Formula; System; Method; Remark; Net spin on all the Hf atoms [electrons]; Net spin on all the O atoms [electrons]; Net spin on all the Y atoms [electrons]; Net spin on all the Zr atoms [electrons]
ferroelectric orthorhombic hafnium(IV) oxide; complex formed by a substitutional Y impurity at the Hf site and a substitutional Zr impurity at the Hf site, charge state 0, total spin 1/2, approximate point group C1; PBEsol on HSE06 geometries; the electron may be partly the host's own; -0.03; 1.03; 0.00; 0.00